Computed values

Formula, System, Functional, Result
α-MoNiO4, "Al dopant on a Ni site (site 1 of 2), site fraction 1/4", DFT (PBEsol), net spin moment of the cell 5 μB; largest spin moment on one atom 1.425 μB
Cu8Sb, "(110)-oriented film, thickness ≈ 11 Å, Mn substituted for the outermost Cu", DFT (PBEsol), work function 4.29 eV